Simulation summary

Experiment gives unstrained SiC (α, P63mc) an electron mass of 0.6 m_e (averaged effective mass). r2SCAN gives 8H-SiC [P63mc] (-4.5% [0001] uniaxial strain) a mean electron effective mass of 0.38 electron masses. LDA gives MgScGaO4 [R3m] ((0001) biaxial strain, ε = +1.6%) a mean electron effective mass of 0.41 electron masses. revTPSS gives SnGeSi2O8 [P3m1] a mean electron effective mass of 0.58 electron masses. WC gives Ge3SSeTe [P3m1] a mean electron effective mass of 0.36 electron masses. rev-vdW-DF2 predicts that Ba2ZrSnO6 [Fm-3m] (+3.6% shear strain between [001] and [110]) (remark: doubtful) has a mean electron effective mass of 0.46 electron masses. PBE+D3(BJ) predicts that ordered WSe1.5Te0.5 [Imm2] (remark: doubtful) has a mean electron effective mass of 0.44 electron masses. PBE+D3(BJ) predicts that GeSi3O8 [C2/m] (at 6 GPa) has a mean electron effective mass of 0.47 electron masses. PBEsol predicts that ScIn3N4 [Cm] (+2.4% biaxial strain in the (001) plane) has a mean electron effective mass of 0.11 electron masses.